According to HSE06 hybrid DFT, Ca1 Cu4 Si3 (space group P4/mmm) has a DOS near E_F (about ±0.4 eV) of 0.294 states/eV per atom.
At the HSE06 hybrid DFT level, the (11-20) surface of Br6 Cd1 Cs1 Y1 (space group P312) (10.7-Å-thick slab) shows a calculated direct band gap of 4.412 eV.
According to r2SCAN meta-GGA, the (001) surface of O1 Po1 Sr2 (space group P4/nmm) (9.5-Å-thick slab) has an electron affinity of 1.87 eV.
According to r2SCAN meta-GGA, Ga substituting for Zn (site 3 of 3) in Sr4PdZn3 (space group Pmm2) (1 in 12) has a DOS near E_F (about ±0.4 eV) of 0.658 states/eV per atom.